Computed values

Compound, Symmetry, Case, Functional, Remark, Result
W, Im-3m, "randomly placed Pd atoms on W sites, 12.0 per 100 lattice sites", LDA on PBEsol geometries, -, DOS at EF 0.64 states/(eV atom)
CH3CHOH adsorbate on Ru(0001) predosed with 1.3 dmpd per square nanometre, -, "1.59 nm² cell, dmpd: 2,4-dimethylpentadienyl", rev-vdW-DF2, -, "d(C_ads–Ru_surf), shortest 2.14 angstrom; d(H_ads–Ru_surf), shortest 1.94 angstrom; d(O_ads–Ru_surf), shortest 2.26 angstrom; r_max(C–H), adsorbate-internal bonds 1.16 angstrom; internal C-C bond length of the adsorbate 1.52 angstrom; d(C–O) in the adsorbate 1.49 angstrom"
electron-induced ion-pair dissociation of gaseous Cr(CO)4(PF3) into CO⁺ and Cr(CO)3(PF3)⁻, -, -, ωB97M-V//ωB97X-D3(BJ), not checked against measurements, thermodynamic threshold energy at 0 K 13.99 eV
non-crystalline Ga-Zn oxide of metal composition Ga:Zn = 5:1, -, "Ga atom (neighbours O at 1.80, 1.81 and 1.86 Å; nearest metal Ga at 2.62 Å; 1.92 Å from the defect) with the most spin in its sphere at an O vacancy holding one H (charge 0; as H on metal; the missing O was bonded to 2 Ga and 1 Zn; nearest metals Ga at 1.6 Å, Ga at 1.9 Å, Zn at 2.3 Å, Ga at 3.0 Å and Ga at 3.3 Å)", r²SCAN, a learned potential made the glass; this form is never the stable one in HSE06, site-projected s spin magnetisation (PAW sphere) 0.072 electrons; α minus β p-electron population in the atom's PAW sphere 0.099 electrons; atomic d spin population ρd within the PAW radius 0.013 electrons
outward migration of carbon at the Si/Ti-terminated (210) surface of TiSi, -, "axes b < c < a, 1.0 C atoms/nm², from its most stable site up to 2.15 Å deep to that on the surface", RPBE + harmonic transition-state theory on rescaled rev-vdW-DF2 geometries and vibrations, not checked against measurements; a host atom moved far off its site, rate constant at 200 °C expressed as log₁₀(k/s⁻¹) 4.9; rate constant at 300 °C expressed as log₁₀(k/s⁻¹) 6.2; rate constant at 400 °C expressed as log₁₀(k/s⁻¹) 7.2
parallel bilayer MgCl2 with AbC BcA stacking, -, "registry given bottom first, anions in caps", r2SCAN+rVV10, not checked against measurements, relative energy with respect to AbC AbC stacking -0.26 meV per unit cell
clean hexagonal La2O3(0001), -, "C atom (in C2H5S; bonded to 2 H, C and S) of reacted EtSH (split into C2H5S (on La) and H (on O)), surface concentration Γ = 0.83 nm⁻²", r2SCAN on r2SCAN+rVV10 geometries, "other products may be lower; a little less sure, as it converged slowly", "QTAIM charge of C in the presence of the core hole, including the hole's charge -1.06 e; ΔN_Bader of the adsorbate (core-hole state minus ground state, overestimates charge transfer) 0.21"
amorphous InGaZnO4 quenched at 3 K/ps, -, "In atom (bonded to 5 O; 3.78 Å from the defect) at an O vacancy with one H 2.4 Å away (charge -1; as H on metal; the missing O was bonded to 2 Ga and 1 Zn; the metals nearest to the vacant site are Zn at 1.4 Å, Ga at 1.4 Å, Ga at 2.0 Å, Zn at 3.4 Å and Zn at 3.7 Å)", LAK on r2SCAN geometries, "such values missed their lab check, which had only other elements; a learned potential made the glass; it may ionize in a larger cell; metals trap two of the electrons, and in HSE06 such forms are almost never as stable as charge +1", ¹¹⁵In quadrupolar coupling constant C_Q -135 MHz
R-type (parallel) bilayer GaS sliding from the AbbA BccB state to the AbbA CaaC state, -, "under -4% biaxial strain, stacking listed bottom to top, anions in uppercase", LDA, the same calculation in r2SCAN+rVV10 missed its lab check, "domain wall (DW) width (shear type, Frenkel-Kontorova estimate) 4.98 nm"
hexagonal niobium diboride (NbB2), "P6/mmm, No. 191", platinum in an interstitial position (Pt_i), r²SCAN, not checked against measurements; the ideal crystal is unstable in this method; it pushes an atom of B off its site, heat of solution of Pt from bulk platinum 6.58 eV
a-InGaZnO (In:Ga:Zn = 1:4:1), -, "O atom (bonded to 3 Ga; 3.34 Å from the defect) at interstitial H (charge -1; as H on metal; nearest metals Ga at 1.6 Å, Zn at 2.7 Å, Ga at 3.1 Å, Ga at 3.2 Å and Zn at 3.3 Å)", r²SCAN, such values missed their lab check; a learned potential made the glass; usually not the lowest form at this charge, nuclear quadrupole coupling constant C_Q of ¹⁷O 5.26 MHz; η (EFG) 0.60
4H-silicon carbide, -, "vanadium-on-silicon substitution, 4H polytype, charge 0, spin 1/2, on the quasi-cubic site of Si, about Cs symmetry, nucleus: Si with 4 C at 1.87 to 1.89 Å, 3.09 Å from the atom with the most spin, mean of 2 alike, the higher in isotropic coupling's size of 2 such", HSE06, -, site spin magnetisation (Voronoi-cell integration) 0.007 electrons; l = 0 projected spin population in the atom's PAW sphere 0.003 electrons; net p-electron spin within the atom's projector augmented-wave sphere 0.004 electrons
amorphous-phase Ga2O3, -, "O atom (bonded to 3 Ga at 1.81 to 2.01 Å), pristine structure from quench run 6", LAK on r2SCAN geometries, such values missed their lab check; a learned potential made the glass, nuclear quadrupole coupling constant C_Q of ¹⁷O 5.07 MHz
an extra Ar atom in amorphous Ta2N, -, mean over cells, r²SCAN, not checked against measurements; the chain of hops may not join up in DFT; leaves out a cell with no converged saddle; a learned potential made the glass, zero-point correction to the activation energy of permeation (from Ar gas) 0.04 eV
bilayer of a-HfO2 on top of a-InGaZn4O7, -, "O vacancy (charge 0; 3.1 Å into the amorphous HfO2 from the interface; nearest its centre are Zn at 1.7 Å, Hf at 2.1 Å and Hf at 2.1 Å) in a stack", PBEsol on HSE06 geometries, atoms' shifts narrowly missed their lab check; one small model of the interface; includes a wider rearrangement of the stack, "initial-state shift in the 2p binding energy of one zinc atom caused by the defect centered 1.7 Å away 0.34 eV; defect-induced Hf 4f core-level binding energy shift (initial-state approximation, single atom at 2.1 Å from the defect centre, lower-valued of 2 groups there) -0.30 eV; defect-induced initial-state Hf 4f binding-energy shift for one atom 2.1 Å from the defect center (higher-valued of 2 site types at that distance) 0.38 eV; initial-state shift in the 1s binding energy of one oxygen atom caused by the defect centered 2.3 Å away -0.09 eV; initial-state shift in the 1s binding energy of one oxygen atom caused by the defect centered 2.5 Å away 0.38 eV; initial-state shift in the 1s binding energy of one oxygen atom caused by the defect centered 2.6 Å away 0.52 eV"
monoclinic InAl7N8, "Cm, No. 8", "palladium-on-aluminum substitution (Pd_Al), alloy with ordered site occupancy, 2a crystallographic site with 4 adjacent nitrogen atoms, 1.91 Å away on average", r2SCAN with HSE06 band edges, less sure for a partly filled d or f shell; an unsure finite-size correction; the host's gap may be too narrow, (2-/3-) triple acceptor level above the valence band 4.14 eV; (2-/3-) triple acceptor level below the conduction band 0.39 eV